amorphous phase of In-Ga-Zn-O with 1:3:6 cation stoichiometry, H atom (neighbours Ga at 1.64 Å (which has 4 O), Zn at 1.92 Å (4 O); nearest O at 2.42 and 2.48 Å) at interstitial H (charge -1; as H on metal; nearest metals Ga at 1.6 Å, Zn at 1.9 Å, Ga at 2.5 Å, Zn at 3.2 Å and Zn at 3.5 Å); LAK on r²SCAN geometries (remark: such values missed their lab check, which had only other elements; a learned potential made the glass; usually not the lowest form at this charge); electric quadrupole coupling constant C_Q of the ²H nucleus: 0.051 MHz; EFG tensor asymmetry: 0.73
amorphous phase of In-Ga-Zn-O with 4:2:3 cation stoichiometry, H atom (neighbours Ga at 1.60 Å (which has 3 O), Zn at 2.04 Å (3 O); nearest O at 2.65 and 2.77 Å) at an O vacancy holding one H (charge -1; as H on metal; the missing O was bonded to 1 In, 1 Ga and 2 Zn; nearest metals Ga at 1.7 Å, Zn at 2.1 Å, In at 2.5 Å, Zn at 2.9 Å and Zn at 3.5 Å); DFT-r2SCAN (remark: such values missed their lab check, which had only other elements; a learned potential made the glass; it may ionize in a larger cell; metals trap two of the electrons, and in HSE06 such forms are almost never as stable as charge +1); electric quadrupole coupling constant C_Q of the ²H nucleus: 0.066 MHz; EFG tensor asymmetry: 0.19
a-InGaZnO4 (cooling rate 270 K/ps), H atom (of a hydroxyl; nearest O at 1.017 and 1.56 Å; its O has Ga at 1.89 Å (which has 4 O), Zn at 2.00 Å (4 O), In at 2.48 Å (6 O)) at interstitial H (charge +1; as a hydroxyl; nearest metals Zn at 2.4 Å, In at 2.6 Å, Ga at 2.6 Å, In at 2.8 Å and In at 2.9 Å); DFT-r2SCAN (remark: such values missed their lab check, which had only other elements; a learned potential made the glass); electric quadrupole coupling constant C_Q of the ²H nucleus: 0.156 MHz; EFG tensor asymmetry: 0.04
amorphous phase of In-Ga-Zn-O with 1:2:1 cation stoichiometry, H atom (neighbours In at 1.88 Å (which has 5 O), In at 2.05 Å (5 O); nearest O at 2.62 and 2.73 Å) at an O vacancy holding one H (charge -1; as H on metal; the missing O was bonded to 2 In and 1 Ga; nearest metals Ga at 1.6 Å, In at 1.9 Å, In at 2.3 Å, In at 3.2 Å and Zn at 3.3 Å); HSE06 on r²SCAN geometries (remark: such values missed their lab check, which had only other elements; a learned potential made the glass; metals trap two of the electrons, and in HSE06 such forms are almost never as stable as charge +1; the sign means little, as η is near 1); electric quadrupole coupling constant C_Q of the ²H nucleus: -0.030 MHz; EFG tensor asymmetry: 0.99
amorphous phase of In-Ga-Zn-O with 2:1:1 cation stoichiometry, H atom (neighbours Ga at 1.60 Å (which has 3 O), In at 2.14 Å (5 O); nearest O at 2.54 and 2.58 Å) at interstitial H (charge -1; as H on metal; nearest metals Ga at 1.6 Å, In at 2.1 Å, Ga at 2.9 Å, Ga at 3.3 Å and Ga at 3.7 Å); DFT-r2SCAN (remark: such values missed their lab check, which had only other elements; a learned potential made the glass; usually not the lowest form at this charge; includes a lasting rearrangement of the glass); electric quadrupole coupling constant C_Q of the ²H nucleus: 0.065 MHz; EFG tensor asymmetry: 0.29
amorphous phase of In-Ga-Zn-O with 1:1:4 cation stoichiometry, H atom (neighbours Ga at 1.73 Å (which has 3 O), Zn at 1.73 Å (3 O), Zn at 1.96 Å (3 O); nearest O at 2.75 and 2.84 Å) at an O vacancy holding two H (charge 0; as two H on metals; the missing O was bonded to 1 Ga and 2 Zn; nearest metals Zn at 1.8 Å, Zn at 1.9 Å, Ga at 2.4 Å, Zn at 3.3 Å and Ga at 3.3 Å); LAK on r²SCAN geometries (remark: such values missed their lab check, which had only other elements; a learned potential made the glass); electric quadrupole coupling constant C_Q of the ²H nucleus: -0.045 MHz; EFG tensor asymmetry: 0.59
amorphous phase of In-Ga-Zn-O with 3:1:2 cation stoichiometry, H atom (neighbours In at 1.74 Å (which has 4 O); nearest O at 2.37 and 2.60 Å) at interstitial H (charge -1; as H on metal; nearest metals In at 1.7 Å, Zn at 2.4 Å, Zn at 2.4 Å, Zn at 2.5 Å and In at 2.8 Å); HSE06 on r²SCAN geometries (remark: such values missed their lab check, which had only other elements; a learned potential made the glass; usually not the lowest form at this charge); electric quadrupole coupling constant C_Q of the ²H nucleus: 0.059 MHz; EFG tensor asymmetry: 0.09
amorphous phase of In-Ga-Zn-O with 2:2:1 cation stoichiometry, H atom (of a hydroxyl; nearest O at 0.996 and 1.67 Å; its O has Ga at 1.86 Å (which has 4 O), Ga at 1.92 Å (6 O)) at interstitial H (charge +1; as a hydroxyl; nearest metals Ga at 2.3 Å, Ga at 2.4 Å, Ga at 2.6 Å, Zn at 2.7 Å and In at 2.7 Å); LAK on r²SCAN geometries (remark: such values missed their lab check, which had only other elements; a learned potential made the glass); electric quadrupole coupling constant C_Q of the ²H nucleus: 0.194 MHz; EFG tensor asymmetry: 0.11
amorphous In2O3, H atom (of a hydroxyl; nearest O at 0.978 and 2.04 Å; its O has In at 2.19 Å (which has 5 O), In at 2.25 Å (5 O), In at 2.54 Å (6 O)) at interstitial H (charge +1; as a hydroxyl; nearest metals In at 2.6 Å, In at 2.6 Å, In at 2.6 Å, In at 3.1 Å and In at 3.5 Å); LAK on r²SCAN geometries (remark: such values missed their lab check, which had only other elements; a learned potential made the glass); electric quadrupole coupling constant C_Q of the ²H nucleus: 0.260 MHz; EFG tensor asymmetry: 0.07
amorphous ternary oxide containing indium and zinc in a mole ratio of 1 to 1, H atom (of a hydroxyl; nearest O at 0.972 and 2.95 Å; its O has Zn at 2.17 Å (which has 5 O), In at 2.28 Å (6 O), In at 2.30 Å (6 O)) at interstitial H (charge -1; as a hydroxyl; nearest metals In at 2.3 Å, In at 2.7 Å, Zn at 2.8 Å, In at 2.8 Å and Zn at 3.0 Å); DFT-r2SCAN (remark: such values missed their lab check, which had only other elements; a learned potential made the glass; it may ionize in a larger cell; metals trap two of the electrons, and in HSE06 such forms are almost never as stable as charge +1; includes a lasting rearrangement of the glass); electric quadrupole coupling constant C_Q of the ²H nucleus: 0.292 MHz; EFG tensor asymmetry: 0.03
amorphous Ga-Zn oxide (Ga:Zn = 1:1), H atom (neighbours Zn at 1.61 Å (which has 3 O), Ga at 2.03 Å (4 O); nearest O at 2.52 and 2.59 Å) at an O vacancy holding one H (charge +1; as H on metal; the missing O was bonded to 2 Ga and 1 Zn; nearest metals Zn at 1.9 Å, Ga at 2.1 Å, Ga at 2.2 Å, Ga at 3.2 Å and Zn at 3.2 Å); DFT-r2SCAN (remark: such values missed their lab check, which had only other elements; a learned potential made the glass); electric quadrupole coupling constant C_Q of the ²H nucleus: 0.068 MHz; EFG tensor asymmetry: 0.03
amorphous ternary oxide containing indium and gallium in a mole ratio of 3 to 1, H atom (neighbours Ga at 1.76 Å (which has 4 O), In at 1.86 Å (4 O); nearest O at 2.58 and 2.61 Å) at an O vacancy holding one H (charge +1; as H on metal; the missing O was bonded to 1 In and 2 Ga; nearest metals Ga at 2.1 Å, In at 2.3 Å, Ga at 2.7 Å, Ga at 3.3 Å and In at 3.5 Å); DFT-r2SCAN (remark: such values missed their lab check, which had only other elements; a learned potential made the glass); electric quadrupole coupling constant C_Q of the ²H nucleus: 0.045 MHz; EFG tensor asymmetry: 0.81
amorphous phase of In-Ga-Zn-O with 10:1:1 cation stoichiometry, H atom (of a hydroxyl; nearest O at 0.992 and 1.69 Å; its O has In at 2.12 Å (which has 6 O), In at 2.12 Å (5 O)) at interstitial H (charge -1; as a hydroxyl; nearest metals In at 2.6 Å, In at 2.6 Å, In at 2.6 Å, In at 2.7 Å and In at 3.4 Å); DFT-r2SCAN (remark: such values missed their lab check, which had only other elements; a learned potential made the glass; it may ionize in a larger cell; metals trap two of the electrons, and in HSE06 such forms are almost never as stable as charge +1); electric quadrupole coupling constant C_Q of the ²H nucleus: 0.210 MHz; EFG tensor asymmetry: 0.10
amorphous ternary oxide containing indium and zinc in a mole ratio of 1 to 2, H atom (of a hydroxyl; nearest O at 0.973 and 2.33 Å; its O has Zn at 1.98 Å (which has 4 O), Zn at 2.12 Å (4 O), In at 2.57 Å (6 O)) at interstitial H (charge -1; as a hydroxyl; nearest metals Zn at 2.5 Å, Zn at 2.5 Å, Zn at 2.7 Å, In at 2.9 Å and Zn at 3.1 Å); HSE06 on r²SCAN geometries (remark: such values missed their lab check, which had only other elements; a learned potential made the glass; it may ionize in a larger cell; metals trap two of the electrons, and in HSE06 such forms are almost never as stable as charge +1; includes a lasting rearrangement of the glass); electric quadrupole coupling constant C_Q of the ²H nucleus: 0.282 MHz; EFG tensor asymmetry: 0.03
amorphous phase of In-Ga-Zn-O with 1:3:2 cation stoichiometry, H atom (neighbours In at 1.73 Å (which has 3 O), Zn at 1.91 Å (4 O); nearest O at 2.31 and 2.60 Å) at interstitial H (charge -1; as H on metal; nearest metals In at 1.7 Å, Zn at 1.9 Å, Ga at 2.3 Å, Ga at 2.9 Å and In at 3.3 Å); HSE06 on r²SCAN geometries (remark: such values missed their lab check, which had only other elements; a learned potential made the glass; usually not the lowest form at this charge); electric quadrupole coupling constant C_Q of the ²H nucleus: 0.075 MHz; EFG tensor asymmetry: 0.20
amorphous phase of In-Ga-Zn-O with 3:1:1 cation stoichiometry, H atom (neighbours Zn at 1.78 Å (which has 4 O), In at 1.79 Å (4 O); nearest O at 2.44 and 2.59 Å) at an O vacancy holding two H (charge 0; as two H on metals; the missing O was bonded to 2 In and 2 Zn; nearest metals Zn at 1.9 Å, In at 2.2 Å, Zn at 2.5 Å, In at 2.5 Å and Zn at 3.0 Å); DFT-r2SCAN (remark: such values missed their lab check, which had only other elements; a learned potential made the glass); electric quadrupole coupling constant C_Q of the ²H nucleus: 0.058 MHz; EFG tensor asymmetry: 0.42
amorphous phase of In-Ga-Zn-O with 2:1:3 cation stoichiometry, H atom (neighbours Ga at 1.82 Å (which has 4 O), In at 1.88 Å (5 O); nearest O at 2.37 and 2.42 Å; H at 1.58 Å) at an O vacancy holding two H (charge +2; as one H on metal and a hydroxyl; the missing O was bonded to 1 In and 3 Zn; nearest metals Zn at 1.7 Å, Zn at 2.2 Å, Zn at 2.2 Å, In at 2.5 Å and Zn at 3.0 Å); DFT-r2SCAN (remark: such values missed their lab check, which had only other elements; a learned potential made the glass); electric quadrupole coupling constant C_Q of the ²H nucleus: 0.065 MHz; EFG tensor asymmetry: 0.28
amorphous In-Zn oxide (In:Zn = 1:3), H atom (neighbours Zn at 1.69 Å (which has 3 O), Zn at 1.79 Å (3 O); nearest O at 2.84 and 2.84 Å) at an O vacancy holding one H (charge +1; as H on metal; the missing O was bonded to 1 In and 3 Zn; nearest metals Zn at 1.9 Å, Zn at 2.0 Å, In at 2.3 Å, Zn at 2.4 Å and Zn at 3.1 Å); HSE06 on r²SCAN geometries (remark: such values missed their lab check, which had only other elements; a learned potential made the glass; the sign means little, as η is near 1); electric quadrupole coupling constant C_Q of the ²H nucleus: 0.037 MHz; EFG tensor asymmetry: 0.94
amorphous ternary oxide containing indium and zinc in a mole ratio of 5 to 1, H atom (of a hydroxyl; nearest O at 0.974 and 2.25 Å; its O has In at 2.10 Å (which has 5 O), In at 2.23 Å (5 O), In at 2.30 Å (5 O)) at interstitial H (charge -1; as a hydroxyl; nearest metals In at 2.4 Å, In at 2.7 Å, In at 2.7 Å, In at 2.7 Å and In at 2.8 Å); DFT-r2SCAN (remark: such values missed their lab check, which had only other elements; a learned potential made the glass; it may ionize in a larger cell; metals trap two of the electrons, and in HSE06 such forms are almost never as stable as charge +1); electric quadrupole coupling constant C_Q of the ²H nucleus: 0.269 MHz; EFG tensor asymmetry: 0.03
amorphous phase of In-Ga-Zn-O with 1:1:2 cation stoichiometry, H atom (neighbours Zn at 1.81 Å (which has 3 O), In at 1.82 Å (4 O); nearest O at 2.46 and 2.70 Å) at an O vacancy holding one H (charge +1; as H on metal; the missing O was bonded to 3 In and 1 Zn; nearest metals Zn at 1.9 Å, In at 2.2 Å, In at 2.3 Å, In at 2.7 Å and Zn at 3.6 Å); DFT-r2SCAN (remark: such values missed their lab check, which had only other elements; a learned potential made the glass; includes a lasting rearrangement of the glass; the sign means little, as η is near 1); electric quadrupole coupling constant C_Q of the ²H nucleus: 0.037 MHz; EFG tensor asymmetry: 0.92
amorphous In-Ga-Zn oxide (In:Ga:Zn = 3:2:1), H atom (neighbours Ga at 1.81 Å (which has 4 O), In at 1.95 Å (5 O); nearest O at 2.40 and 2.47 Å) at interstitial H (charge -1; as H on metal; nearest metals Ga at 1.8 Å, In at 2.0 Å, Zn at 2.4 Å, In at 2.5 Å and Ga at 2.8 Å); LAK on r²SCAN geometries (remark: such values missed their lab check, which had only other elements; a learned potential made the glass; usually not the lowest form at this charge; includes a lasting rearrangement of the glass); electric quadrupole coupling constant C_Q of the ²H nucleus: 0.060 MHz; EFG tensor asymmetry: 0.12
amorphous ternary oxide containing indium and gallium in a mole ratio of 1 to 2, H atom (neighbours Ga at 1.54 Å (which has 3 O); nearest O at 2.65 and 2.83 Å) at an O vacancy holding two H (charge 0; as two H on metals; the missing O was bonded to 1 In and 2 Ga; nearest metals Ga at 1.9 Å, In at 2.4 Å, In at 3.1 Å, Ga at 3.3 Å and Ga at 3.4 Å); HSE06 on r²SCAN geometries (remark: such values missed their lab check, which had only other elements; a learned potential made the glass; includes a lasting rearrangement of the glass); electric quadrupole coupling constant C_Q of the ²H nucleus: 0.079 MHz; EFG tensor asymmetry: 0.09
amorphous phase of In-Ga-Zn-O with 4:1:1 cation stoichiometry, H atom (neighbours Ga at 1.69 Å (which has 4 O), Ga at 1.93 Å (4 O), In at 2.42 Å (5 O); nearest O at 2.60 and 2.64 Å) at an O vacancy holding one H (charge +1; as H on metal; the missing O was bonded to 2 In and 2 Ga; nearest metals Ga at 1.8 Å, Ga at 2.0 Å, In at 2.3 Å, In at 2.4 Å and Ga at 3.4 Å); HSE06 on r²SCAN geometries (remark: such values missed their lab check, which had only other elements; a learned potential made the glass); electric quadrupole coupling constant C_Q of the ²H nucleus: 0.057 MHz; EFG tensor asymmetry: 0.21
amorphous Ga-Zn oxide (Ga:Zn = 5:1), H atom (neighbours Ga at 1.61 Å (which has 4 O), Ga at 1.98 Å (4 O); nearest O at 2.44 and 2.60 Å) at an O vacancy holding one H (charge +1; as H on metal; the missing O was bonded to 3 Ga; nearest metals Ga at 1.8 Å, Ga at 2.2 Å, Ga at 2.4 Å, Ga at 3.3 Å and Ga at 3.5 Å); DFT-r2SCAN (remark: such values missed their lab check, which had only other elements; a learned potential made the glass); electric quadrupole coupling constant C_Q of the ²H nucleus: 0.060 MHz; EFG tensor asymmetry: 0.39